Calculated properties

When interstitial F next to interstitial H in wurtzite GaN (P63mc) (net spin 0 μB at charge +2 and 1 μB at charge +1) is calculated with HSE06 (remark: the same atoms are lower as another defect; it has rearranged away from the named sites; one vibration describes it poorly; from an extrapolated curve; such barriers missed their lab check, and real ones can be far lower), the classical capture barrier from the configuration-coordinate curves (electron capture at charge +2) is 0.70 eV, the Marcus capture barrier (electron capture at charge +2) is 0.22 eV and the Marcus capture barrier (hole capture at charge +1) is 0.28 eV.

When substitutional yttrium on the hafnium site in hafnium zirconate (Pc, no. 7) (polar orthorhombic phase, Hf and Zr in alternate (001) planes, charge 0, spin 1/2, about C1 symmetry, nucleus: Zr with 7 O at 2.03 to 2.29 Å, 2.29 Å from the atom with the most spin) is calculated with r2SCAN on HSE06 geometries (remark: a lower, rearranged state exists; the defect's images may have set the spin's place; the isotropic part is numerically unsure by about 3 MHz; the isotropic part lacks core polarization; in a test radical the isotropic part was over 25% off the all-electron value), the isotropic ⁹¹Zr hyperfine coupling a is 4.25 MHz.

When an O atom (in CHO2; bonded to C, and to Y of the surface) of reacted HCOOH (split into CHO2 (on Y) and H (on O)) on bare bixbyite Y2O3(111) (coverage 0.52 per nm²) is calculated with r2SCAN ΔSCF on r2SCAN+rVV10 geometries (remark: not checked against measurements; other products may be lower; less sure, as electrons probably drifted into a level that the hole pulls down), the core-level O 1s binding-energy shift (relative to O bonded to C in gaseous HCOOH) is -1.77 eV and the final-state (screening) part of the O 1s shift (relative to O bonded to C in gaseous HCOOH) is -1.80 eV.

When a defect pair of substitutional boron on the gallium site and a hydrogen interstitial in zincblende gallium monoarsenide (F-43m, no. 216) (charge +1, Cs symmetry, local vibrational mode: the highest of 6, mainly a stretch of As-H) is calculated with HSE06 at r2SCAN's lattice (remark: the structure may be metastable in r2SCAN; rough, as the stretch pulls hard on its neighbours), the harmonic wavenumber (64-site cell, one k-point) is 2085 cm-1.

We ran rev-vdW-DF2 on the reaction SiH3N(CH3)2* → N(CH3)2* + SiH3* on Si-terminated tetragonal MoSi2(112) precovered with 14.5 F per nm² (1.24 nm² cell) (remark: this method missed its lab check on clean surfaces' barriers; the surface itself rearranges; the layer has a lower arrangement that the search missed; the barrier may be too high, as the path starts above the reactants' lowest state; the layer rearranges into a higher form than its reference, and a lower one may exist; may include a further rebuilding of the surface) and found that its activation barrier from the adsorbed reactant is 2.80 eV.

We ran optB88-vdW on rev-vdW-DF2 geometries on an ordered monolayer of the amine C10H6F17N (R-NH2 → RNH2*, R = 1H,1H,2H,2H-perfluorodecyl) on bare CoSi2(111), ending in a Si-Co-Si trilayer (areal density 3.28 nm⁻², 2-molecule supercell) (remark: not checked against measurements; noisy by about 0.05 eV) and found that its work function of the uncoated surface is 5.32 eV.

When Ba on Ga's site in zinc-blende GaSb (F-43m) is calculated with DD-RSH-CAM (remark: an unsure finite-size correction; not converged with the cell's size; a charge may not be stable; unreliable, as a larger cell changes the relaxation energy greatly; this method missed its lab check on levels), the relaxation energy (electron capture at charge 0) is 0.31 eV and the mean phonon energy (electron capture at charge 0) is 13 meV.

When Y on C(111) diamond fully capped with H (one per top C atom), single-adatom limit is calculated with transition-state theory on r2SCAN+rVV10 (remark: this method missed its lab check on barriers; the prefactor is assumed, and may be tenfold off; only a scale, as the barrier is under 3 kT), the rate per path of hopping in the easiest direction (25 °C) is 5.7e+12 s⁻¹, the rate per path of hopping in the easiest direction (100 °C) is 7.3e+12 s⁻¹, the rate per path of hopping in the easiest direction (250 °C) is 1e+13 s⁻¹ and the rate per path of hopping in the easiest direction (400 °C) is 1.4e+13 s⁻¹.

We ran PW6B95-D3(BJ)//ωB97X-D3(BJ) on the gas-phase ligand exchange TaH3Cp2 + Al(CH3)3 → TaH2(CH3)Cp2 + AlH(CH3)2 (remark: not checked against measurements) and found that its reaction enthalpy at 298 K is 66.2 kJ/mol.

We ran HSE06 on substitutional iridium on the zirconium site in baddeleyite (zirconium(IV) oxide) (spin magnetic moments of 1 and 0 μB in charge states -4 and -5, respectively) (remark: it has rearranged away from the named sites; one charge is never the lowest (negative U); such barriers missed their lab check, and real ones can be far lower) and found that its classical capture barrier from the configuration-coordinate curves (electron capture at charge -4) is 0.00 eV and its Marcus capture barrier (electron capture at charge -4) is 0.00 eV.

We ran r2SCAN on r2SCAN+rVV10 geometries on the reaction Ta-N + HBr → Ta-Br + H-N of one molecule with one Ta-N bond in amorphous-phase Ta3N5 (one bond chosen for a low-lying TS, d(Ta–N) = 2 Å, ∠Ta–N–Ta = 113° and 137° from this bond, 5 N on the attacked Ta, 3 Ta on the leaving N) (remark: the same calculation in r2SCAN+rVV10 missed its lab check on reaction energies; a learned potential made the glass; other bonds change too; the search is unsure in glasses with a metal; the molecule splits at another bond first; the attacked bond doesn't fully break) and found that its reaction energy (from the free gas and the empty glass, negative if favourable) is 0.83 eV.

When the recoil ejection of Cl from the surface of monolayer of MoS2, then modified (S replaced by Cl: 1.4 per nm²) (kick along the outward normal to the Cl atom, which has 3 Cl-Mo bonds to the surface and is outermost, 1.40 nm² cell at 0 K) is calculated with RPBE on r2SCAN geometries (remark: not checked against measurements), the frozen-atom removal energy (to take neutral Cl far away with every atom frozen) is 2.41 eV.

When the first transition state in the aqueous cleavage of the Si-O bond of Si(CH3)(OH)2-OSiH3 (a cluster model of a low-k organosilicate) by HF2⁻ (4 further explicit waters, etchant at 1 mol/L, associative path; at this point: Si-F forms) is calculated with ωB97M-V/SMD//B3LYP-D4, the Si-O Wiberg bond order (bond to the leaving group) is 0.64, the intrinsic atomic orbital charge on the central Si is 1.80 e, the intrinsic atomic orbital charge on the leaving O is -1.03 e and the Si-F Wiberg bond order (forming bond) is 0.21.

We ran r2SCAN+rVV10 on a (10-10) slab in vacuum with 6 cation layers cleaved from bulk wurtzite AlN (space group P6_3mc) (3x2 cell, bare film, In-doped at 1 Al sites, cell area 92 Å², dopants in the 2nd cation layer) (remark: not checked against measurements) and found that its solution energy (taking up wurtzite InN and giving off wurtzite AlN) is 0.482 eV per In and its change on doping in the vacuum-level step (face near the dopants minus far face) is -0.08 eV.

When Ni/Si-terminated NiSi(010) with F at the transition state for inward diffusion (cell axes b < a < c, 1.7 F per nm², linking the favoured site ≤ 2.15 Å deep and the favoured site 2.15–4.3 Å deep) is calculated with rev-vdW-DF2 (remark: the saddle leads to a state with a displaced host atom), the height of F above the clean surface's top atoms is -2.25 Å, the distance from F to the nearest Si is 1.68 Å, the distance from F to the nearest Ni is 2.10 Å and the Bader charge of F is -0.91 e.

When an O atom (bonded to 2 In and 1 Ga; 3.77 Å from the defect) at an O vacancy holding two H (charge 0; as two H on metals; the missing O was bonded to 3 In and 1 Ga; nearest metals Ga at 2.1 Å, In at 2.2 Å, In at 2.2 Å, In at 2.3 Å and In at 3.6 Å) in amorphous In-Ga oxide (In:Ga = 3:1) is calculated with r2SCAN (remark: such values missed their lab check; a learned potential made the glass), the quadrupole coupling C_Q of ¹⁷O is 6.30 MHz and the field-gradient asymmetry η is 0.52.

We ran r2SCAN on an O atom (bonded to 2 In and 1 Ga at 1.88 to 2.24 Å) in amorphous In-Ga-Zn oxide (In:Ga:Zn = 1:1:4) (defect-free, quenched sample 5) (remark: such values missed their lab check; a learned potential made the glass; the sign means little, as η is near 1) and found that its quadrupole coupling C_Q of ¹⁷O is -3.86 MHz and its field-gradient asymmetry η is 0.99.

We ran r2SCAN+rVV10 on r2SCAN geometries on interstitial Mo in a-C:H (36 at.% H) (charge state 0, averaged over the lowest-energy site in each cell) (remark: not checked against measurements; the glass is a bond-switching model; an electronic state is unsure) and found that its solution energy (against bulk Mo) is 1.85 eV.

When CH3OH* decomposition to CH2OH* and H* on the (111) face of rhodium carrying 1.3 acetylacetonate groups per square nanometer (1.57 nm² cell, acac: acetylacetonate) is calculated with harmonic transition-state theory on optB88-vdW//rev-vdW-DF2 (remark: the same calculation in rev-vdW-DF2 missed its lab check on clean surfaces' barriers), the log10 of the forward rate constant in s⁻¹ (200 °C) is 5.6, the log10 of the forward rate constant in s⁻¹ (300 °C) is 6.8, the log10 of the forward rate constant in s⁻¹ (400 °C) is 7.6 and the log10 of the backward rate constant in s⁻¹ (300 °C, per site at unit coverages) is 7.2.

When the reaction Al(C2H5)F* → AlF* + C2H5* on Al/Ru-terminated RuAl(110) is calculated with harmonic transition-state theory on RPBE//rev-vdW-DF2, the log10 of the forward rate constant in s⁻¹ (200 °C) is 9.6, the log10 of the forward rate constant in s⁻¹ (300 °C) is 10.0, the log10 of the forward rate constant in s⁻¹ (400 °C) is 10.3 and the log10 of the backward rate constant in s⁻¹ (300 °C, per site at unit coverages) is 8.7.

We ran RPBE on r2SCAN geometries on vacancy-assisted sodium migration in trinickel silicide (Pm-3m, no. 221) (on the Ni sublattice, in a pair with one Ni vacancy) (remark: the same calculation in r2SCAN missed its lab check; an upper bound) and found that its activation energy of diffusion at a fixed vacancy concentration is 0.66 eV.

We ran HSE06 on r2SCAN geometries on a Zn atom (bonded to 4 O at 1.87 to 2.10 Å) in amorphous In-Zn-O with In:Zn = 1:3 (quenched sample no. 6, free of defects) (remark: such values missed their lab check; a learned potential made the glass) and found that its quadrupole coupling C_Q of ⁶⁷Zn is 30.9 MHz.

We ran r2SCAN on Hf on Si's site next to P on Si's site in beta-Si3N4 (P63/m) (in its lowest form at each charge) (remark: not checked against measurements) and found that its relaxation volume (charge +1, Fermi level at the valence band top) is 8.9 Å³, its relaxation volume (charge +1, Fermi level at the conduction band bottom) is 11.2 Å³, its slope of the formation energy with tensile biaxial strain in the (001) plane (charge +1, Fermi level at the valence band top) is -198 meV/%, its slope of the formation energy with tensile strain under uniaxial stress along [100] (charge +1, Fermi level at the valence band top, minimum over orientations) is -147 meV/% and its slope of the formation energy with tensile strain under uniaxial stress along [100] (charge +1, Fermi level at the valence band top, maximum over orientations) is -11 meV/%.

We ran a mean-field microkinetic model on optB88-vdW//rev-vdW-DF2 (worse than guessing on published processes) on Ru thermal ALD on Ru(10-15) with Ru(Me-amd)2(CO)2 as the precursor and CH3OH as the co-reactant (doses: 10 Pa for 2 s then 100 Pa for 10 s, with 5 s purges, Me-amd: N,N'-dimethylacetamidinate) (remark: this model missed its lab check; every site acts as a step edge in the model; the precursor already loosens a ligand as it lands; the model has no sink for the precursor's carbon, so any that stays limits growth; no growth of Ru, with solid C favoured; that may be false, as this functional puts deposition too far uphill; a gap in growth may be false, as a full layer can jam in the model) and found that its net Ru growth per cycle (200 °C) is 0.016 atoms/nm².

We ran r2SCAN+rVV10 on the etch step (*Ge)(*GeF)(*Si)SiF + F2(g) → (*GeF)(*Si)SiF2 + *GeF (F2 breaking the Si-Ge back bond) on (2×1)-reconstructed Si0.5Ge0.5(100) surface with each dimer atom terminated by one fluorine atom (reacting Si initially bonded to F (1.59 Å), Si (2.35 Å), Ge (2.39 Å) and Ge (2.47 Å), breaking the 2.39 Å bond, cell area 1.22 nm²) (remark: its k-points omit Γ, so the gap may be too wide; one random arrangement of the alloy) and found that its highest occupied level of the slab (before the step, relative to vacuum) is -7.05 eV, its lowest unoccupied level of the slab (before the step, relative to vacuum) is -5.64 eV, its highest occupied level of the slab (after the step, with any gaseous product gone, relative to vacuum) is -7.17 eV and its lowest unoccupied level of the slab (after the step, with any gaseous product gone, relative to vacuum) is -5.53 eV.

When Mg at the Σ5 (310)[001] symmetric tilt grain boundary in bcc W (substituting for W, 6.3 solute atoms per nm²) is calculated with r2SCAN (remark: the solute changed the boundary's structure), the shortest Mg-W distance is 2.80 Å, the shortest Mg-Mg distance is 3.17 Å, the Bader charge of the Mg solute is 1.55 e and the expansion normal to the boundary, relative to the clean one is 0.12 Å.

When a surface O atom (bonded to 2 Hf, and to Nb of the adsorbate; 0.2 Å above the adsorbate-free surface's top heavy atom) beside reacted NbCl5 (split into Cl4Nb (on Hf and O) and Cl (on Hf)) on bare (-111) surface of monoclinic HfO2 (surface concentration Γ = 0.76 nm⁻²) is calculated with r2SCAN on r2SCAN+rVV10 geometries (remark: other products may be lower), the Bader charge of O (ground state) is -1.09 e and the Bader charge of O (with the core hole, counting its charge) is -0.72 e.

We ran HSE06 on substitutional technetium on the indium site in bixbyite diindium trioxide (Ia-3, no. 206) (charge +1, spin 3/2, on the In site with 6 O at a mean 2.18 Å, about S6 symmetry, nucleus: O with 4 In at 2.12 to 2.23 Å, 4.08 Å from the atom with the most spin, mean of 6 alike) and found that its net p spin on the atom (in its PAW sphere) is 0.007 electrons.

When a self-supporting film (orientation (111), thickness 1.18 nm) of molybdenum (Im-3m, no. 229) (slab of 13 atomic layers, ordered N adlayer (5.8 atoms/nm²) on the top surface, 300 K, transport along [10-1]) is calculated with PBEsol on rescaled r2SCAN geometries (remark: not checked against measurements), the ballistic conductance per width (Fermi level shifted by -0.2 eV) is 8.35 G₀/nm, the ballistic conductance per width (Fermi level shifted by -0.1 eV) is 8.38 G₀/nm, the ballistic conductance per width (Fermi level shifted by +0.1 eV) is 5.41 G₀/nm and the ballistic conductance per width (Fermi level shifted by +0.2 eV) is 5.38 G₀/nm.

We ran HSE06 on substitutional nickel on the gallium site in monoclinic gallium sesquioxide (octahedral Ga site, +1 charge state) and found that its on-site force constant of Ni (softest direction) is 30.2 eV/Å², its on-site force constant of Ni (intermediate direction) is 34.2 eV/Å² and its on-site force constant of Ni (stiffest direction) is 34.5 eV/Å².

We ran a mean-field microkinetic model on RPBE//rev-vdW-DF2 (worse than guessing on published processes) on thermal ALD of Co on Co(0001) from CoCp(CO)2, then O2 (doses: 10 Pa for 2 s then 100 Pa for 10 s, with 5 s purges) (remark: this model missed its lab check; the growth of metal is probably false, as such processes give oxides; the model has no sink for the precursor's carbon, so any that stays limits growth; self-limited growth) and found that its net Co growth per cycle (400 °C) is 2.7 atoms/nm².

When the reaction CH4* → CH3* + H* on Si-terminated NiSi2(111) precovered with 5.2 CH3 per nm² (simulation cell of 1.15 nm² in the surface plane) is calculated with harmonic transition-state theory on RPBE//rev-vdW-DF2, the log10 of the forward rate constant in s⁻¹ (200 °C) is -11.3, the log10 of the forward rate constant in s⁻¹ (300 °C) is -7.6, the log10 of the forward rate constant in s⁻¹ (400 °C) is -5.0, the log10 of the backward rate constant in s⁻¹ (300 °C, per site at unit coverages) is -2.2 and the log10 of the reaction probability per collision from the gas (300 °C, if the layer doesn't block it) is -20.6.